Calculated properties

| Crystal | Space group | Method | Result |
|---|---|---|---|
| AuSn3Se2 | I4/mmm | r²SCAN+rVV10 | ΔHf -0.32 eV/atom |
| HoMn2Ge2 | I4/mmm, No. 139 | DFT-r2SCAN | mean atomic volume 17.9 Å3/atom |